- cubic Zr2MoCu (Fm-3m): MS-B86bl density of states within about 0.4 eV of the Fermi energy 0.711 states/eV per atom
- Y4PtSe2S (P2/m), Hf substituting for Y (next to 2 Pt, 1 S and 3 Se), 1 in 16: HSE06 density of states within about 0.4 eV of the Fermi energy 0.423 states/eV per atom
- tetragonal PtPb3Bi (P42/mnm), In replacing Bi (InBi), 1 of 8 replaced: rev-vdW-DF2 density of states within about 0.4 eV of the Fermi energy 0.459 states/eV per atom
- triclinic Sc5GeTe5 (P-1), I replacing Te (ITe) (site 3 of 3), 1 of 15 replaced: BEEF-vdW density of states within about 0.4 eV of the Fermi energy 0.384 states/eV per atom
- tetragonal Mg2Au3Bi (P4/mmm): r2SCAN+SOC density of states within about 0.4 eV of the Fermi energy 0.374 states/eV per atom
- CoPt2Ni2 (I4mm), neutral Co-on-Ni antisite (next to 4 Co, 4 Ni and 4 Pt), 25-atom cell: r²SCAN density of states within about 0.4 eV of the Fermi energy 0.967 states/eV per atom, spin polarisation in the vicinity of the Fermi level -64.17 %, total spin moment per cell 23.01 μ_B, maximum spin magnetic moment on a single atom 2.156 μ_B
- Sc6ZrS8 (Fm-3m), Cl substituting for S (6-fold site), 1 in 32: PBEsol density of states within about 0.4 eV of the Fermi energy 0.492 states/eV per atom
- CaCu2O3 (Pmmn), Au substituting for Cu, 1 in 16: PBEsol (remark: doubtful: the cells may differ in a second way, such as a distortion that only some of them made, so their differences needn't come from the stated change) density of states within about 0.4 eV of the Fermi energy 0.261 states/eV per atom
- tetragonal Sr4PtAg (P4/mmm): HSE06 density of states within about 0.4 eV of the Fermi energy 0.504 states/eV per atom
- cubic Pd16Al15Ga (Fm-3m): HSE06 density of states within about 0.4 eV of the Fermi energy 0.283 states/eV per atom
- cubic Nb3Sn, As replacing Nb (AsNb), 1 of 24 replaced: r²SCAN density of states within about 0.4 eV of the Fermi energy 0.874 states/eV per atom
- tetragonal La2Y6Ag3Au (I4mm): SOGGA density of states within about 0.4 eV of the Fermi energy 1.061 states/eV per atom, ΔE_mix vs. P4/mmm LaY3Ag2 and P4/mmm LaY3Au2 -1.963 meV atom⁻¹
- trigonal PtSSe (P3m1): rev-vdW-DF2 density of states within about 0.4 eV of the Fermi energy 0.236 states/eV per atom
- tetragonal Ag4In (I4/m): HSE06 density of states within about 0.4 eV of the Fermi energy 0.244 states/eV per atom
- rhombohedral Sb3Se4 (R-3m): HSE06+D3(BJ) density of states within about 0.4 eV of the Fermi energy 0.340 states/eV per atom
- monoclinic Sn3Ge5Si4 (Pm): LAK density of states within about 0.4 eV of the Fermi energy 0.031 states/eV per atom